First-principles data

[HISS] Ag2Ge4O9 (Pca21): computed smallest direct gap = 3.163 eV, hole mass (harmonic mean over directions) = 8.717 m_e
[r2SCAN] CoPt2Al2 (Imm2): formation energy = -0.50 eV per atom
[r2SCAN+rVV10] ReVS₄ (Cm), at 4 GPa: density of states within about 0.2 eV of the Fermi level = 0.353 states/eV per atom
[LAK] ZnMgO₂ (I-42d), +0.75% biaxial strain in the (001) plane: hole mass (harmonic mean over directions) = 1.168 m_e